First-principles data

Compound; System; Method; Remark; Zero-point energy contribution to the Gibbs free energy of activation at 25 °C [kJ/mol]; Thermal enthalpy correction to ΔG‡ (excluding ZPE) at 25 °C [kJ/mol]; Activation entropy term −TΔS‡ at 25 °C [kJ/mol]
wet-etch step in which aqueous F⁻ breaks the Si-O bond of the SiO2 cluster model Si(OSiH3)2Cl-OSiH3; 3 further explicit waters, etchant at 1 mol/L, associative path; ωB97M-V/SMD//B3LYP-D4; "this method missed its lab check; a lower path may exist"; -3.6; -3.1; 5.1